{"formula": "an isolated pair of neutral Al and Sn atoms", "case": "lowest electronic state found, classical scattering by the repulsive part of the potential, by centre-of-mass energy", "xc": "scalar-relativistic CCSD(T)", "remark": "not checked against measurements", "momentum-transfer cross section at 100 eV [Å²]": 3.83, "momentum-transfer cross section at 300 eV [Å²]": 2.32, "momentum-transfer cross section at 1000 eV [Å²]": 1.18}
{"formula": "bare (110) face of RuAl", "case": "C atom (in C2H5Zn; bonded to 3 H and C) of reacted ZnEt2 (split into C2H5Zn (on Ru) and C2H5 (on Ru)), surface coverage 1.00 nm⁻²", "xc": "r2SCAN on r2SCAN+rVV10 geometries", "remark": "other products may be lower; a charge-transfer final state, so the main line may lie higher", "QTAIM charge of C in the presence of the core hole, including the hole's charge [e]": -1.10, "adsorbate's uptake of Bader electrons in response to core ionisation (overstates the charge transfer)": 0.57}
{"formula": "sphalerite-structure AlN:(Ca,Si) with 16.7 at.% Ca and 16.7 at.% Si relative to all cations", "case": "fully relaxed Al32Ca8Si8N48 supercell, one special quasi-random structure", "xc": "r2SCAN+rVV10", "V/N_cation [Å3]": 22.28}
{"formula": "bare Ru(0001)", "case": "reaction RuCp2 → C10H9Ru* + H* (by C-H scission; RuCp2 = bis(cyclopentadienyl)ruthenium), 1.01 nm² cell", "xc": "optB88-vdW//r2SCAN+rVV10", "remark": "r2SCAN+rVV10 missed its lab check on barriers; a higher saddle may lie on the way; crowded by its periodic images; the adsorbed molecule has a nearly broken bond", "activation energy from the adsorbed state [eV]": 0.65}
{"formula": "initially bare Si(100), with buckled dimers (p(2×2)), after adsorbing 13.5 Br per nm²", "case": "removal of one surface atom as SiBr4(g), 1.18 nm² cell", "xc": "HSE06//r2SCAN+rVV10", "remark": "not checked against measurements; a rebuilt layer, which a real surface needn't reach; an upper bound", "ΔE_rem (minimum over sites found, any ligands supplied by the surface) [eV]": 0.39}
{"formula": "gas-phase ion-pair formation e⁻ + AlPhCl → AlCl⁻ + Ph⁺ + e⁻", "xc": "PBE0-D3(BJ)//ωB97X-D3(BJ)", "remark": "not checked against measurements", "thermochemical threshold at 0 K [eV]": 9.95}
{"formula": "single gas-phase pair of neutral Mo and Te atoms", "case": "zero of energy at infinitely separated atoms, lowest electronic state obtained", "xc": "scalar-relativistic MP2", "remark": "not checked against measurements", "energy relative to the separated atoms at R = 2.4 Å [eV]": -2.147}
{"formula": "SiFCH3 adsorbed on Si-terminated NbSi2(10-12)", "xc": "rev-vdW-DF2", "net Bader charge of the adsorbate [e]": -0.05, "adsorption-induced work function shift Δφ for a surface area of 1.53 nm² per adsorbate [eV]": -0.20, "upper end of the adsorbate's harmonic vibrational spectrum [1/cm]": 3026}
{"formula": "all-amorphous HfO2-on-InGaZn4O7 stack", "case": "Hf atom (bonded to 5 O at 2.00 to 2.29 Å and 1 F at 2.12 Å; bonded to the added F; 0.4 Å into the amorphous HfO2 from the interface) at an O vacancy with added F (charge +1; 0.3 Å into the amorphous InGaZn4O7 from the interface) in a stack", "xc": "PBEsol ΔSCF on HSE06 geometries", "remark": "atoms' shifts narrowly missed their lab check; one small model of the interface; the frozen core made Hf's shifts 21% too large in test molecules", "ΔBE (Hf 4f, same atom, with defect minus without) [eV]": 0.44, "initial-state Hf 4f binding energy shift relative to the same atom in the defect-free structure [eV]": 0.39, "final-state component of the Hf 4f CLS vs. the same atom in the defect-free cell [eV]": 0.05}
{"formula": "In-Ga-Zn oxide (amorphous, 2:1:2 metal atomic ratio)", "case": "In atom (neighbours O at 2.04, 2.08, 2.13, 2.16 and 2.18 Å; nearest metal Zn at 3.01 Å; 4.5 Å from the defect) at interstitial H (charge 0; as H on metal; nearest metals Zn at 1.7 Å, Ga at 3.0 Å, Zn at 3.4 Å, In at 3.4 Å and In at 3.5 Å)", "xc": "LAK on r2SCAN geometries", "remark": "a learned potential made the glass; the structure isn't a minimum in HSE06; the isotropic part lacks core polarization; this form is never the stable one in HSE06", "¹¹⁵In isotropic hyperfine coupling constant [MHz]": -34.0, "principal ¹¹⁵In hyperfine coupling constant of least magnitude [MHz]": -30.9, "middle eigenvalue of the In-115 hyperfine matrix (ordered by magnitude) [MHz]": -35.1, "¹¹⁵In hyperfine interaction along the principal axis of strongest coupling [MHz]": -36.0}
{"formula": "the aqueous equilibrium [Fe(H2O)6]³⁺ + CH3O3S⁻ ⇌ [Fe(CH3O3S)(H2O)5]²⁺ + H2O", "case": "ligand, in any protonation state: methanesulfonate", "xc": "PBE0-D3(BJ)/SMD//B3LYP-D4 with no outer waters", "remark": "the same calculation in ωB97M-V/SMD missed its lab check; the method's mean absolute error on like measurements is 8.8 log units", "log10 of the complex formation constant at 25 °C": 7.1}
{"formula": "splitting of the Si–N linkage of Si(OSiH3)(NH2)2-NHSiH3 (a molecular model of silicon oxynitride) by a molecule of H3PO4 in aqueous media", "case": "plus 3 explicit H2O, etchant conc. 1 M, proceeding associatively", "xc": "r2SCAN-D4/SMD//B3LYP-D4", "remark": "this method missed its lab check; the change with temperature is unreliable; probably overstates the barrier, as another protonated group would leave first; ωB97M-V's Si-N barriers are far below those from measured etch rates", "log10 of the Eyring rate constant per bond (s⁻¹) at 80 °C and 1 M etchant": 7.4, "log10 of the Eyring rate constant per bond (s⁻¹) at 160 °C and 1 M etchant": 8.1}